Computed values

Formula; Space group; Theory; Specific surface energy [J m-2]
(101̄0)-oriented hexagonal Al₂CNOSc surface; P6₃mc; r²SCAN; 1.95